Calculated properties

CoTi2 (I4/mcm, No. 140)
functional: r2SCAN
DOS within ~0.4 eV of E_F: 1.182 states/eV per atom
highest Γ-point phonon frequency of the simulation cell: 300.9 1/cm

Cu10PtCo (C2/m, No. 12), P = 1.5 GPa
functional: LDA
DOS within ~0.4 eV of E_F: 0.599 states/eV per atom
spin polarisation near the Fermi level: -41.93 %
largest local magnetic moment (spin contribution): 1.156 μ_B